First-principles data

Calculations on Na2CuCaYS4 (P-42m) with PET-OMAD-S (machine-learned potential) (remark: doubtful: the cell and its end members may not have kept one structure) yield an energy relative to the composition-weighted average of Na3CaYS4 and Cu3CaYS4 in their P-43m forms of -28.84 meV/atom.